Computed values

According to hybrid DFT (HSE06), a Si dangling bond (backed by three Si) with added F near the interface of Si2N2O on Si(001) (1.0 Å into the Si from interface 2) (remark: one site in one model; the site was built around H, so may be tight; a lower structure may be missing; not checked against measurements) has an E_bind (EF at Si VBM, relative to interstitial F at 8.0 Å depth in Si, positive = bound) of 2.26 eV, a fluorine binding energy relative to its interstitial position 8.0 Å into the silicon (Fermi energy at the centre of the Si band gap, positive if favourable) of 2.82 eV and a binding energy Eb vs. F_i located 8.0 Å into the Si (EF at the Si CBM, positive = bound) of 2.58 eV.